Relaxed structures from a DFT study of RhCl(PF3)2 adsorbed on Rh(211) precovered with 7.9 NH per nm²

They can include metastable forms and reference structures, such as a clean host or a free molecule. Learned potentials proposed many of the starting structures, and made any amorphous part.

A slab (ClF6H14N14P2Rh121), relaxed in rev-vdW-DF2 with the first 60 atoms held:
158
Lattice="13.4753 0 0 -2.6951 13.2031 0 0 0 27.5" pbc="T T F"
Rh 6.738 0 6
Rh -0.27 1.32 6
Rh 6.199 2.641 6
Rh -0.808 3.961 6
Rh 5.66 5.281 6
Rh -1.347 6.601 6
Rh 5.121 7.922 6
Rh -1.887 9.242 6
Rh 4.582 10.562 6
Rh -2.426 11.883 6
Rh 2.156 0.44 6.778
Rh 8.624 1.76 6.778
Rh 1.617 3.081 6.778
Rh 8.085 4.401 6.778
Rh 1.078 5.721 6.778
Rh 7.546 7.042 6.778
Rh 0.539 8.362 6.778
Rh 7.007 9.682 6.778
Rh 0 11.002 6.778
Rh 6.468 12.323 6.778
Rh 11.05 0.88 7.556
Rh 4.043 2.2 7.556
Rh 10.511 3.521 7.556
Rh 3.504 4.841 7.556
Rh 9.972 6.161 7.556
Rh 2.965 7.482 7.556
Rh 9.433 8.802 7.556
Rh 2.426 10.122 7.556
Rh 8.894 11.443 7.556
Rh 1.887 12.763 7.556
Rh 0 0 8.334
Rh 6.468 1.32 8.334
Rh -0.539 2.641 8.334
Rh 5.929 3.961 8.334
Rh -1.078 5.281 8.334
Rh 5.39 6.601 8.334
Rh -1.617 7.922 8.334
Rh 4.851 9.242 8.334
Rh -2.156 10.562 8.334
Rh 4.312 11.883 8.334
Rh 8.894 0.44 9.112
Rh 1.887 1.76 9.112
Rh 8.355 3.081 9.112
Rh 1.347 4.401 9.112
Rh 7.816 5.721 9.112
Rh 0.808 7.042 9.112
Rh 7.277 8.362 9.112
Rh 0.27 9.682 9.112
Rh 6.738 11.002 9.112
Rh -0.269 12.323 9.112
Rh 4.312 0.88 9.89
Rh 10.78 2.2 9.89
Rh 3.773 3.521 9.89
Rh 10.241 4.841 9.89
Rh 3.234 6.161 9.89
Rh 9.702 7.482 9.89
Rh 2.695 8.802 9.89
Rh 9.163 10.122 9.89
Rh 2.156 11.443 9.89
Rh 8.624 12.763 9.89
Rh -0.252 1.315 10.629
Rh 5.643 5.289 10.646
Rh -1.879 9.236 10.619
Rh 11.046 11.861 10.642
Rh 6.713 -0.001 10.704
Rh 6.184 2.646 10.668
Rh 12.658 3.96 10.655
Rh 12.115 6.6 10.669
Rh 5.099 7.93 10.683
Rh 4.557 10.563 10.68
Rh 2.14 0.442 11.415
Rh 8.612 1.763 11.405
Rh 1.603 3.077 11.403
Rh 8.053 4.406 11.42
Rh 1.076 5.696 11.419
Rh 7.528 7.052 11.419
Rh 0.511 8.331 11.449
Rh 6.978 9.69 11.44
Rh -0.026 10.993 11.428
Rh 6.451 12.319 11.412
Rh 11.071 0.893 12.192
Rh 4.037 2.188 12.165
Rh 10.533 3.51 12.173
Rh 3.478 4.843 12.171
Rh 9.982 6.163 12.167
Rh 2.922 7.476 12.183
Rh 9.404 8.799 12.157
Rh 2.401 10.119 12.162
Rh 8.92 11.455 12.151
Rh 1.849 12.746 12.169
Rh 12.941 2.586 12.999
Rh 5.956 4.037 13.005
Rh 12.316 5.248 13.028
Rh 11.812 7.931 13.044
Rh 11.286 10.54 13.03
Rh -2.681 13.155 12.975
Rh 5.402 6.605 13.112
Rh 6.434 1.423 13.232
Rh 4.771 9.283 13.161
Rh 4.253 11.883 13.188
Rh 9.015 0.474 13.741
Rh 1.856 1.727 13.684
Rh 8.401 3.114 13.725
Rh 7.894 5.756 13.731
Rh 0.236 9.657 13.716
Rh 6.841 11.052 13.746
Rh -0.328 12.305 13.749
Rh 1.329 4.325 13.831
Rh 0.755 7.007 13.865
Rh 7.365 8.433 13.905
N 7.272 0.14 14.49
Rh 3.891 3.47 14.513
N 5.573 8.031 14.461
Rh 8.698 12.84 14.505
Rh 4.191 0.827 14.568
Rh 10.847 2.191 14.631
Rh 10.243 4.837 14.583
N 5.043 5.181 14.64
N -0.104 5.406 14.639
Rh 3.23 6.084 14.555
N 11.13 9.168 14.561
Rh 9.796 7.521 14.721
Rh 9.255 10.192 14.701
N 3.961 10.458 14.666
Rh 2.601 8.819 14.791
Rh 2.041 11.37 14.79
N 5.476 2.262 14.875
N 9.387 3.241 15.414
H 5.208 7.905 15.419
H -1.754 9.31 15.388
N 7.842 11.371 15.443
H 6.935 0.082 15.463
Rh -0.211 1.193 15.476
H 5.655 5.306 15.458
N 8.896 5.953 15.451
N 1.914 7.128 15.511
N 1.051 9.815 15.526
H 4.57 10.572 15.486
N 0.62 12.568 15.468
H -0.403 5.256 15.615
N 8.39 8.638 15.589
H 6.088 2.402 15.69
Cl 1.552 2.976 15.995
H 9.038 3.211 16.381
H 8.548 5.873 16.415
H 1.47 6.968 16.423
H 7.515 11.338 16.418
H 0.218 12.51 16.409
H 0.62 9.74 16.458
H 8.026 8.586 16.55
F -1.912 11.374 16.622
P 11.839 2.255 16.848
P -2.443 12.859 16.918
F 11.723 3.853 17.079
F 10.515 1.739 17.605
F 9.891 12.402 17.926
F -1.329 13.172 18.023
F 12.688 2.13 18.239
